Calculated properties

Formula; Space group; Case; Method; Result; measured
manganese(II) oxide; R-3m, No. 166; -; LDA; highest spin magnetic moment among all atomic sites 4.225 μ_B; ordered moment 4.7 μB (NaCl type, rhombohedrally distorted, for Mn)
cobalt indium iron oxide (Co₄InFeO₇); P6₃/mmc, No. 194; -; PBE+U; highest spin magnetic moment among all atomic sites 4.300 μ_B; -
manganese selenide; P6₃/mmc, No. 194; +0.5% uniaxial deformation along [0001]; PBEsol; "highest spin magnetic moment among all atomic sites 3.857 μ_B; elastic strain energy 0.122 meV per atom; applied uniaxial stress (σ > 0 for tension) 0.504 GPa"; -
LiSnVO4; Imma; -; r2SCAN; highest spin magnetic moment among all atomic sites 1.840 μ_B; -
Cr1 Ni2 O9 P2; Iba2, No. 45; -; r2SCAN; highest spin magnetic moment among all atomic sites 2.170 μ_B; -
strontium chromium iron oxide (SrCr₃Fe₄O₁₂); Im-3, No. 204; -; r2SCAN; highest spin magnetic moment among all atomic sites 3.960 μ_B; -
scandium copper chromium sulfide (ScCuCr₂S₄); P4/mmm, No. 123; under 5 GPa pressure; r2SCAN; highest spin magnetic moment among all atomic sites 1.419 μ_B; -
La-Fe-Pt compound La₃Fe₇Pt₂; R-3m, No. 166; -; PBE; highest spin magnetic moment among all atomic sites 2.380 μ_B; -
Cr2SiO4; Fddd; -3% uniaxial strain along [001]; PBE; "highest spin magnetic moment among all atomic sites 2.563 μ_B; elastic strain energy 6.723 meV per atom; applied uniaxial stress (σ > 0 for tension) -5.855 GPa"; -
Cr1 Ge3 Na2 O9; P1, No. 1; -; PBE+U; highest spin magnetic moment among all atomic sites 2.160 μ_B; -
Ge2 O7 Pb1 V1; Ama2, No. 40; -; r2SCAN; highest spin magnetic moment among all atomic sites 1.050 μ_B; -
F2 Mn2 O3 Rb2; C2/m, No. 12; -; PBE+U; highest spin magnetic moment among all atomic sites 3.980 μ_B; -
GdYN2; P-6m2; -; r2SCAN; highest spin magnetic moment among all atomic sites 6.767 μ_B; -
Ti3VO8; Cm; -1% biaxial strain in the (001) plane; PBE; "highest spin magnetic moment among all atomic sites 0.881 μ_B; elastic strain energy 2.495 meV per atom; mean biaxial stress (tension positive) -3.013 GPa"; -
cesium rubidium iron oxide (CsRbFeO₂); P2₁2₁2₁, No. 19; -; PBE+U; highest spin magnetic moment among all atomic sites 3.650 μ_B; -
Se1 Te3 V1 W1; P3m1, No. 156; (0001) biaxial strain, ε = -1.2%; r2SCAN; highest spin magnetic moment among all atomic sites 1.129 μ_B; -